Computed values

formula & space group & functional & birefringence & refractive index n \\
\hline
As$_8$BaF$_6$GeO$_{12}$ & P2/m & HSE06, of the electrons alone, at long wavelengths & 0.232 & 1.653 \\